Computed values

MgGa$_{2}$S$_{4}$ (P$\bar{3}$m1)
functional: optB86b-vdW
crystal density: 3.31 g/cm3

Li$_{6}$GaAs$_{3}$ (R$\bar{3}$c)
functional: r2SCAN+D4
crystal density: 3.08 g/cm3